Formula; Case; Functional; Remark; Infrared intensity lost (per cell, as that of one line of the same height) [km/mol]
(2×1)-reconstructed Si(001) with all other surface sites left bare; loss peak (mostly the symmetric Si-H stretch of SiH2 bonded to Ge and Si) in the infrared difference spectrum (after less before, reacting groups only, field normal to the surface, 20 cm-1 line width) of the step SiH2* → SiH* + H* (bridging neighbouring atoms of two dimers in one row (Si and Ge)), 2.4 nm² cell; r2SCAN+rVV10; "not checked against measurements; this method's intensities are noisy on Si and Ge, and weak ones by twofold or more; the product may have lower forms"; 24
amorphous SiO2 surface carrying 4.1 × 10¹⁴ OH/cm²; loss peak (mostly the O-H stretch of OH bonded to Si) in the infrared difference spectrum (after less before, reacting groups only, field normal to the surface, 20 cm-1 line width) of the step O-H* + HfCl4 → O-HfCl3* + HCl, 1.5 nm² cell; r2SCAN+rVV10; "not checked against measurements; one small patch, and a learned potential made the glass; the product may have lower forms"; 110
β-Si3N4(0001) with 6.0 NH2 and 6.0 NH per nm²; loss peak (mostly the antisymmetric N-H stretch of weakly hydrogen-bonded NH2 bonded to Si) in the infrared difference spectrum (after less before, reacting groups only, field normal to the surface, 20 cm-1 line width) of the step N-H* + MoF6 → N-MoF5* + HF, 1.5 nm² cell; r2SCAN+rVV10; "not checked against measurements; the product may have lower forms"; 23